## diamond cubic Si [Fd3̄m, No. 227], Al–H complex (Al(Si)–Hᵢ), defect charge of 0
r²SCAN results
remark: such values missed their lab check; one k-point can split like atoms by about 0.3 eV; the frozen core may make Si's shifts 10 to 20% too large
initial-state Si 2p core-level shift (CLS) in binding energy vs. pristine bulk, mean over 2 atoms 4.1 Å from the defect centre: 0.06 eV
initial-state Si 2p core-level binding energy shift relative to the pristine crystal for an atom 4.2 Å from the defect center: -0.08 eV
initial-state Si 2p core-level shift (CLS) in binding energy vs. pristine bulk, mean over 2 atoms 4.3 Å from the defect centre: -0.03 eV
initial-state Si 2p core-level binding energy shift relative to the pristine crystal for an atom 4.5 Å from the defect center: 0.06 eV
initial-state Si 2p core-level binding energy shift relative to the pristine crystal for an atom 5.6 Å from the defect center: 0.11 eV